Calculations on a tellurium-on-bismuth antisite (Te$_{\mathrm{Bi}}$) in BiSb$_7$Te$_{12}$ (C2/m, No. 12) with r²SCAN+rVV10 with HSE06 band edges (remark: further charges may be stable) yield a transition level ε(1+/1-) measured from the VBM of 0.28 eV and a transition level ε(1+/1-) measured down from the CBM of 0.20 eV.
With r2SCAN, we obtain for EuBN$_2$(11$\bar{2}$0) surface (R$\bar{3}$c, No. 167) (terminated by N over 2 Eu) a surface relaxation Δz of the outer N atoms (relative to the slab center, outward positive) of -0.09 angstrom.
Calculations on CaCTeO$_5$(111) surface (Pbca, No. 61) (terminated by O over 3 O, from the bulk band edges) with r2SCAN yield an IP of 6.59 eV.
Calculations on the tin-aluminum pair (Sn$_{\mathrm{Hf}}$–Al$_{\mathrm{Hf}}$) in baddeleyite-type HfO$_2$ with PBE0 yield a transition level ε(0/1-) measured from the VBM of 1.20 eV and a transition level ε(1-/3-) measured from the VBM of 4.86 eV.